the reaction AlH3* + NiCl2* → AlH3Cl* + NiCl* on Al/Ni-terminated NiAl(110) by rev-vdW-DF2 (remark: the saddle has no imaginary mode on a rigid slab; close to its periodic image, so may depend on the cell's size; the saddle is only one stage's, and another may be higher; DFT didn't follow the whole path) → Ni-Cl distance in the transition state (breaking bond) 2.16 Å, Al-Cl distance in the transition state (forming bond) 3.28 Å, net Bader charge on the adsorbate in the transition state -0.75 e, zero-point correction to the forward barrier -0.05 eV